* Al on Zn's site with added H near the interface of amorphous Al2O3 on amorphous InGaZn4O7, 0.1 Å into the amorphous InGaZn4O7 from interface 1: HSE06 (remark: one site in one model; shallow levels aren't counted; the passivant doesn't stay bonded at the defect; its depth differs with its charge) charge state stable throughout the band gap of amorphous InGaZn4O7 2 e
* Al on Zn's site near the interface of amorphous HfO2 on amorphous InGaZn4O7, 0.1 Å into the amorphous InGaZn4O7 from interface 1: HISS (remark: one site in one model; shallow levels aren't counted) charge state stable throughout the band gap of amorphous InGaZn4O7 1 e